Computed values

| Compound | Space group | Theory | Remark | Most imaginary phonon frequency [cm-1] |
|---|---|---|---|---|
| AgMn(PO4)2 | C2/m, no. 12 | r²SCAN+U | has imaginary modes | -72 |